DFT results

r²SCAN run on MnCuAs (space group Pnma) finished: energy of formation = -0.25 eV per atom
r2SCAN+rVV10 run on rhombohedral LiPb2InBr6 (space group No. 146) finished: electron density of states mass = 1.1 m_e, effective density of conduction states at 300 K = 2.8e+19 per cm³, distance to the next conduction band = 0.09 eV, hole mass = 3.4 m_e, hole density of states mass = 4.9 m_e, effective density of valence states at 300 K = 2.7e+20 per cm³
r2SCAN+rVV10 run on In3Se (space group Imma) finished: resistivity times mean free path along worst axis = 21.0 ×10⁻¹⁶ Ω m²
r²SCAN run on rhombohedral K2Ca(TeO3)2 (space group No. 166) finished: electron density of states mass = 7.1 m_e, effective density of conduction states at 300 K = 4.7e+20 per cm³, distance to the next conduction band = 0.49 eV, hole mass = 5.5 m_e, hole density of states mass = 12 m_e, effective density of valence states at 300 K = 1e+21 per cm³
r²SCAN run on hexagonal CaNi3PdB (space group No. 191) finished: volume = 13.1 Å³ per atom
r2SCAN+rVV10 run on orthorhombic Rb2ZnTe2 (space group No. 72) finished: calculated least direct gap with spin-orbit coupling = 2.40 eV
r2SCAN+rVV10 run on tetragonal Rb3TlAt4 (space group No. 139) finished: energy of formation = -1.27 eV per atom
r²SCAN run on rhombohedral AgZr3S6 (space group No. 148) finished: nearest neighbours (Zr–S) = 2.57 Å, nearest neighbours (Ag–S) = 2.72 Å
r2SCAN shifted to the HSE06 gap run on Ag2TiV2S6 (space group C2/m) finished: refractive index at 589 nm (nearly perpendicular to the bc plane) = 2.59, refractive index at 589 nm (along b) = 2.91, refractive index at 589 nm (at 4° from c) = 3.08
r2SCAN+U run on monoclinic CuCrRuO6 (space group No. 9) finished: calculated least direct gap = 0.14 eV
r2SCAN+rVV10 run on monoclinic ordered AgAlTe1.5S0.5 (space group No. 5) finished: elastic constant (C11) = 77.8 GPa, elastic constant (C12) = 46.1 GPa, elastic constant (C13) = 35.9 GPa, elastic constant (C22) = 71.4 GPa, elastic constant (C23) = 44.7 GPa, elastic constant (C33) = 66.2 GPa
r2SCAN+rVV10 run on orthorhombic CsNa2As (space group No. 59) finished: electron mass (along c) = 0.14 m_e, electron mass (along a) = 0.16 m_e, electron mass (along b) = 0.19 m_e
r²SCAN run on L21 Co2MnGa finished: colour CIELAB (L*) = 76, colour CIELAB (a*) = 0.00, colour CIELAB (b*) = -6, colour CIELAB (C*) = 6
r2SCAN+U run on triclinic CuNi9O10 (space group No. 2) finished: net moment = 0.05 μB per atom
r²SCAN run on WRhIr (space group P21/m) finished: elastic constant (C44) = 178 GPa, elastic constant (C55) = 176 GPa, elastic constant (C66) = 151 GPa, elastic constant (C15) = -13.4 GPa, elastic constant (C25) = 9.2 GPa, elastic constant (C35) = -3.3 GPa
r²SCAN run on orthorhombic YBi2F11 (space group No. 72) finished: states at the Fermi level = 0.062 per eV per atom